DFT results

Calculations on Ba3Cu (Cmmm) with DFT (PBEsol) yield a formation energy of 0.10 eV/atom.
Calculations on Ge3Bi2Se6 (R3m) (at 0.5 GPa) with r2SCAN+rVV10 yield an a-axis length of 3.959 Å, a length of lattice vector c of 61.41 Å, a theoretical density of 6.632 g/cm3, a ⟨dNN⟩ of 2.737 Å, a shortest bond length from Se to its first coordination sphere of 2.609 Å and a maximum distance from Se to its first-shell neighbors of 3.161 Å.
With HSE06 hybrid DFT, we obtain for SrNi2O6 (P-31m) (on the lattice of SrPt2O6) a net magnetic moment μ of 0.22 Bohr magnetons per atom.
With M06-2X, we obtain for PbGeAs2 (#122) a theoretical minimum direct band gap of 2.398 eV and a median energy of optical transitions of 4.582 eV.
Calculations on CrPb2 (#180) with r2SCAN meta-GGA yield a net magnetic moment μ of 1.46 Bohr magnetons per atom.
Calculations on BaCuTiH6 (F-43m) (+1% uniaxial strain along [111]) with DFT-LDA (remark: doubtful: the cells may differ in a second way, such as a distortion that only some of them made, so their differences needn't come from the stated change) yield a net magnetic moment μ of 0.11 Bohr magnetons per atom.
With Stillinger-Weber (force field), we obtain for Hg2SeTe (#115) a volume per atom of 30.8 Å³ per atom.
Calculations on Cs2PtC6N6 (#162) with AM05 yield an effective mass of electrons of 4.52 m_0.
Calculations on Ca4Ag4Bi3Sb (#107) with r2SCAN meta-GGA yield a density of electronic states g(E) within roughly 0.4 eV on either side of the Fermi level of 0.074 states/eV per atom, a polycrystalline shear modulus in the Voigt-Reuss-Hill approximation of 22.75 GPa, a VRH-averaged elastic modulus E of 58.86 GPa, a C11 of 70.09 GPa, a C12 of 33.22 GPa and a C13 of 36.50 GPa.
Calculations on Cs2KInCl4 (#8) with WC yield an effective mass of electrons of 0.81 m_0.
Calculations on Zr3In2Ga (#123) (-1.5% uniaxial strain parallel to [100]) with HSE06 hybrid DFT yield a volume per atom of 20.6 Å³ per atom.
Calculations on EuAgSF (P4/nmm) with MGGAC (remark: doubtful: the average over energy may be far from the value at the Fermi level itself, and can even change the other way) yield a density of electronic states g(E) within roughly 0.2 eV on either side of the Fermi level of 1.303 states/eV per atom.
With rMS-RPBEl, we obtain for Sc3Te4 (#12) a density of electronic states g(E) within roughly 0.2 eV on either side of the Fermi level of 0.489 states/eV per atom.
Calculations on Ga2SbAs (#8) (Cm-type order, 54% pairs of dissimilar atoms) with PET-OMat-S (machine-learned potential) yield a volume per atom of 26.9 Å³ per atom.
Calculations on PbHgSSe (#166) with PET-MAD-S 1.6 (machine-learned potential) yield a volume per atom of 25.2 Å³ per atom.
With r2SCAN+D3(BJ), we obtain for C26H26S2 (#2) (under 1 GPa) (remark: without LO-TO splitting) a top zone-centre optical mode of 3212 1/cm.
With DFT (PBEsol), we obtain for Ca2HfO4 (I4/mmm) a minimum optical phonon frequency ω_min at the Γ point (imaginary modes negative) of -132.6 1/cm.
Calculations on C8H32B6CrO2 (#14) (under 4.5 GPa) with r2SCAN meta-GGA (remark: not the ground state; doubtful: the run may have ended in a false, metastable or unconverged electronic or spin state) yield a hole effective mass (harmonic mean over directions) of 7.899 m_0 and a largest local magnetic moment (spin contribution) of 1.975 Bohr magnetons.
With HSE06 hybrid DFT, we obtain for lanthanum yttriate (#187) (-1.6% isotropic strain within the (0001) plane) an a-axis length of 6.038 Å, a length of lattice vector c of 3.151 Å, a theoretical density of 4.603 g/cm3, a ⟨dNN⟩ of 2.316 Å, a shortest bond length from Y to its first coordination sphere of 2.293 Å and a maximum distance from Y to its first-shell neighbors of 2.293 Å.
With DFT (PBEsol), we obtain for Ni6Ga2Al (#12) a volume per atom of 11.4 Å³ per atom.
Calculations on Heusler Co2MnGa with r2SCAN meta-GGA yield a net magnetic moment μ of 1.11 Bohr magnetons per atom. Experimentally, it has a saturation moment per atom of 1.01 μB (cubic Heusler).
With r2SCAN meta-GGA, we obtain for Pb3SSe2 (P-3m1) (+1.5% biaxial strain in the (0001) plane, other dimensions held) (remark: without LO-TO splitting) a top zone-centre optical mode of 194 1/cm.
With HSE06 hybrid DFT, we obtain for Pb4HgSe2Te3 (#107) a theoretical energy band gap of 0.00 eV.
Calculations on B2 HfRu with WC yield a K0 of 218 GPa.
Calculations on Te2SeSO8 (Cm) with r2SCAN meta-GGA yield an effective mass of electrons of 0.57 m_0.
With r2SCAN+rVV10, we obtain for Ga2B4N5P (#156) a formation energy of 0.02 eV/atom.
With r2SCAN meta-GGA, we obtain for Fe5Ge (#164) a volume per atom of 11.9 Å³ per atom.
With DFT (PBEsol), we obtain for Ag2CdSiTe4 (Aem2) (remark: doubtful: it relaxed to a cell whose proportions differ from the given one's by over 8%) a configurational energy (I-42m ordering taken as zero) of 61.22 meV/atom.
With MACE-MPA-0+D3(BJ) (machine-learned potential), we obtain for Pb3Hg2S4Se (#160) a volume per atom of 24.4 Å³ per atom.
Calculations on In3Ga2PAs4 (#8) with B1WC yield a theoretical energy band gap of 0.72 eV.
With PET-OMat-S (machine-learned potential), we obtain for CoIn3Ni4 (#123) a formation energy of 0.00 eV/atom.
With HSE06 hybrid DFT, we obtain for NbZnCd2In3 (C2/m) a theoretical energy band gap of 0.00 eV.